Calculated properties

Calculations on Nb₅Mo₄Ru (P4/mmm) with r2SCAN+SOC yield a D(E) averaged from about 0.2 eV below to about 0.2 eV above EF of 0.538 states/eV per atom.
With HISS, we obtain for the molybdenum hemicarbide(112̄0) surface (R3̄m) (7.4 Å thin film) a D(E) averaged from about 0.2 eV below to about 0.2 eV above EF of 0.491 states/eV per atom.
Calculations on a (10-10) film of Sc₃IrGa₂Al₃ (film thickness ~12 Å, plane indexed on the ordered lattice, Sn replacing the outermost Ga atoms) with PBEsol (remark: doubtful: the average over energy may be far from the value at the Fermi level itself, and can even change the other way) yield a D(E) averaged from about 0.2 eV below to about 0.2 eV above EF of 0.689 states/eV per atom.
Calculations on the (001) surface of TiTa2W2Mo4 (C2/m) (13.4 Å film) with r2SCAN+SOC yield a D(E) averaged from about 0.2 eV below to about 0.2 eV above EF of 0.646 states/eV per atom.
With LDA, we obtain for TaW6 (I4/mmm) a D(E) averaged from about 0.2 eV below to about 0.2 eV above EF of 0.350 states/eV per atom.
Calculations on the Pd₅Ag₂(001) surface (C2/c) (10.7 Å thin film) with PBEsol yield a D(E) averaged from about 0.2 eV below to about 0.2 eV above EF of 1.597 states/eV per atom.
Calculations on the NiCu₂Al(100) surface (I4̄m2) (5.4 Å thin film) with MS-PBEl (remark: doubtful) yield a D(E) averaged from about 0.2 eV below to about 0.2 eV above EF of 0.478 states/eV per atom.
With PBEsol, we obtain for a (10-10) film of MgPdGa (film thickness ~8 Å, plane indexed on the ordered lattice) a D(E) averaged from about 0.2 eV below to about 0.2 eV above EF of 0.407 states/eV per atom.
Calculations on CrPd₄Au₄ (I4/mmm) with r2SCAN (remark: not the ground state) yield a D(E) averaged from about 0.2 eV below to about 0.2 eV above EF of 0.550 states/eV per atom, a spin polarization around the Fermi energy of 41.26 % and a maximum atom-resolved spin moment of 3.665 Bohr magnetons.
With HSE06, we obtain for the Ca₂Pd₃Sb₂(100) surface (C2/m) (14.9 Å thin film) a D(E) averaged from about 0.2 eV below to about 0.2 eV above EF of 0.364 states/eV per atom.
Calculations on the Mn₃Ni(101̄0) surface (P6₃/mmc) (12.8 Å thin film) with LDA yield a D(E) averaged from about 0.2 eV below to about 0.2 eV above EF of 0.819 states/eV per atom.
Calculations on In5N3P2 (R3m) with PBEsol yield a D(E) averaged from about 0.2 eV below to about 0.2 eV above EF of 0.074 states/eV per atom, a Voigt–Reuss–Hill shear modulus of 36.06 GPa, a Young's modulus (Voigt–Reuss–Hill average) of 95.90 GPa, an elastic tensor component C11 of 146.1 GPa, an elastic tensor component C12 of 65.92 GPa and an elastic tensor component C13 of 60.40 GPa.
Calculations on a (010) film of NbPd₂ (around 10 angstroms thick, outermost palladium swapped out for silver) with r2SCAN yield a D(E) averaged from about 0.2 eV below to about 0.2 eV above EF of 0.706 states/eV per atom.
Calculations on Ti4GaAlN2 (P-6m2) with r2SCAN+D3(BJ)-ATM+SOC yield a D(E) averaged from about 0.2 eV below to about 0.2 eV above EF of 0.426 states/eV per atom.
Calculations on the (001) surface of Pt8Sn (I4/mmm) (7.9 Å film) with HSE12s yield a D(E) averaged from about 0.2 eV below to about 0.2 eV above EF of 0.611 states/eV per atom.
With PBEsol, we obtain for the ZrNbO₄(110) surface (I4₁md) (4.8 Å thin film) a D(E) averaged from about 0.2 eV below to about 0.2 eV above EF of 0.320 states/eV per atom.
With BEEF-vdW, we obtain for the InSn(110) surface (I4₁/amd) (3.4 Å thin film) (remark: doubtful) a D(E) averaged from about 0.2 eV below to about 0.2 eV above EF of 0.663 states/eV per atom.
Calculations on Pt₄Pd₃ (Immm) with PBEsol yield a D(E) averaged from about 0.2 eV below to about 0.2 eV above EF of 1.911 states/eV per atom, a Voigt–Reuss–Hill shear modulus of 64.49 GPa, a Young's modulus (Voigt–Reuss–Hill average) of 178.3 GPa, a VRH Poisson's ratio of 0.382, a longitudinal wave velocity of the polycrystalline aggregate of 4.383 km/s and an aggregate shear-wave velocity VS of 1.913 km/s.
Calculations on the HfNb₂Mo₈(001) surface (C2/m) (13.7 Å thin film) with PBEsol yield a D(E) averaged from about 0.2 eV below to about 0.2 eV above EF of 0.828 states/eV per atom.
Calculations on the PdCu₃(100) surface (I4/mmm) (7.4 Å thin film) with PBEsol yield a D(E) averaged from about 0.2 eV below to about 0.2 eV above EF of 0.361 states/eV per atom.
With PBEsol+SOC, we obtain for the RuFe₂Al₃(110) surface (P4/mmm) (4.1 Å thin film) a D(E) averaged from about 0.2 eV below to about 0.2 eV above EF of 0.931 states/eV per atom, a maximum atom-resolved spin moment of 2.121 Bohr magnetons and a maximum on-site orbital magnetic moment (absolute value) of 0.072 Bohr magnetons.
Calculations on a (001) film of LaRhAl₂ (film thickness ~11 Å, plane indexed on the ordered lattice) with mTASK yield a D(E) averaged from about 0.2 eV below to about 0.2 eV above EF of 0.542 states/eV per atom.
With HSE06, we obtain for AuNiBi₂ (P3̄m1) a D(E) averaged from about 0.2 eV below to about 0.2 eV above EF of 0.347 states/eV per atom and an average band velocity magnitude at EF of 8.366 10⁵ m/s.
With rMS-RPBEl, we obtain for the (110) surface of V8Mo3 (C2/m) (7.9 Å film) a D(E) averaged from about 0.2 eV below to about 0.2 eV above EF of 1.132 states/eV per atom.